Simulation summary

With DFT-r2SCAN, we obtain for the scandium zirconium arsenide Sc<sub>6</sub>ZrAs<sub>3</sub> [No. 186] a theoretical density of 4.62 g cm⁻³, an energy relative to competing phases of 4 meV atom⁻¹, a crystal binding energy relative to isolated atoms of 4.84 eV per atom and a Fermi-level density of states of 0.57 per eV per atom.

Experiment gives CsAgO (KAgO type, I-4) a density of 5.1 g/cm³ (directly measured density). Calculations on the cesium silver oxide CsAgO [No. 63] with DFT-r2SCAN yield a theoretical density of 4.74 g cm⁻³, an energy relative to competing phases of 34 meV atom⁻¹ and a crystal binding energy relative to isolated atoms of 2.96 eV per atom.

Calculations on SrCoO2 [I-42d] with r2SCAN+U+rVV10 yield a theoretical density of 5.35 g cm⁻³.

Calculations on the sodium zinc antimonide NaZnSb [No. 186] with DFT-r2SCAN yield a theoretical density of 5.16 g cm⁻³, an energy relative to competing phases of 6 meV atom⁻¹ and a crystal binding energy relative to isolated atoms of 2.11 eV per atom.